| crystal | symmetry | case | method | remark | e²qQ/h (⁹¹Zr) [MHz] | net unpaired spin inside the atomic Voronoi polyhedron [electrons] |
|---|---|---|---|---|---|---|
| monoclinic zirconia | No. 14 | Ga-La pair (Ga_{Zr}–La_{Zr}), charge -1, spin 1/2, about C1 symmetry, nucleus: Zr with 7 O at 2.07 to 2.22 Å, 2.18 Å from the atom with the most spin | PBEsol on HSE06 geometries | this charge is never the stable one | -19.6 | -0.005 |